First-principles data

1. glassy SiO$_2$, one CH4 molecule: r²SCAN+rVV10 (remark: not checked against measurements; a learned potential made the glass) overall permeation barrier along the optimal minimum-energy path (MEP) through the glass, referenced to the isolated gas species (5-cell median) 1.43 eV, median ZPE-corrected permeation barrier over 5 cells, from the free gas to the highest point of the easiest path through the amorphous network 1.57 eV, overall diffusion barrier along the optimal minimum-energy path (MEP) through the glass, referenced to the lowest-energy site (5-cell median) 1.72 eV, zero-point-corrected migration barrier (maximum along the most favorable pathway through the glass, referenced to the deepest site, median of 5 simulation cells) 1.80 eV
2. porous methylated silica glass (SiCOH) containing two CH3 groups per three Si (modeled by Si$_{27}$C$_{18}$O$_{45}$H$_{54}$), one Ar atom, at one supercell's bottleneck, with a closest Ar–H contact of 2.83 Å and its centre 2.52 Å from the nearest atom of the empty host: r²SCAN on r²SCAN+rVV10 geometries (remark: not checked against measurements; the glass is a bond-switching model) activation energy of permeability (peak of the lowest-barrier path across the glass, gas-phase reference) 0.01 eV, diffusion barrier (highest point on the lowest-barrier path through the glass, relative to the lowest-energy site) 0.09 eV